* hexagonal ordered Mg0.5Zn0.5Se (space group P-6m2), +3% uniaxial strain along [0001]: PET-MAD-S 1.6+D3(BJ) (machine-learned potential) strain energy per atom 3.654 meV/atom, axial stress under uniaxial loading (tensile positive) 1.592 GPa
* Cu6GaSb (space group Pmm2), at 5 GPa: DFT (LDA) atomic volume 12.5 Å³/atom
* trigonal Sc6SeTe8 (space group P3m1), -1% biaxial strain in the (0001) plane: r2SCAN+rVV10 atomic volume 29.1 Å³/atom
* orthorhombic MoCu3S4 (space group Imm2): DFT-r2SCAN mass density 4.447 g/cm³, average distance from each atom to its closest neighbor 2.268 Å, unit-cell edge length a 7.478 Å, b 7.608 Å, cell length c 10.89 Å
* rhombohedral ordered CdS0.25Te0.75 (space group R3m): MACE-MPA-0 (machine-learned potential) Hill-averaged shear modulus GH 12.34 GPa, Young's modulus (Voigt–Reuss–Hill average) 33.21 GPa, single-crystal elastic constant C11 56.02 GPa, single-crystal elastic constant C12 26.64 GPa, single-crystal elastic constant C13 23.12 GPa, single-crystal elastic constant C33 64.30 GPa
* BiS2 (space group C2/m): HSE06+D3 atomic volume 24.1 Å³/atom
* tetragonal CaCoSb2 (space group P4/nmm), at 2 GPa: DFT-r2SCAN (remark: doubtful) orbital magnetic moment of the most magnetic element 0.046 Bohr magnetons
* monoclinic Ca4Cd2As2BiSb (space group Cm): DFT-r2SCAN average nearest-neighbor distance at the 4-coordinate Cd site 2.841 Å
* MnAsSiO (space group Pmma): DFT-HSE06 (remark: not the ground state) magnetic moment per atom 1.11 μB/atom
* triclinic Hf2PdS6 (space group P-1): r2SCAN+D3(BJ) calculated lowest direct bandgap 1.065 eV
* monoclinic Ga2SnGeO7 (space group Cm), on the lattice of In2SnGeO7: SG4 calculated band-gap energy 0.98 eV
* tetragonal NiCu7 (space group I4/mmm): MACE-MPA-0 (machine-learned potential) incompressibility 137 GPa
* triclinic C16H11IO (space group P1): DFT (LDA) (remark: doubtful) electron effective mass m* 4.96 m_0
* orthorhombic Mn3Ir13 (space group Amm2): DFT-PBEsol (remark: not the ground state) magnetic moment per atom 0.37 μB/atom
* Al4P3As (space group R3m): DFT-r2SCAN hole conductivity effective mass (directional harmonic mean) 0.362 m_0
* triclinic C7H3ClN2O2 (space group P-1), +2.25% biaxial strain in the (001) plane: HSE06+D3 calculated lowest direct bandgap 3.900 eV, hole conductivity effective mass (directional harmonic mean) 3.420 m_0, strain energy per atom 0.348 meV/atom, direction-averaged in-plane stress σip (positive for tension) 0.270 GPa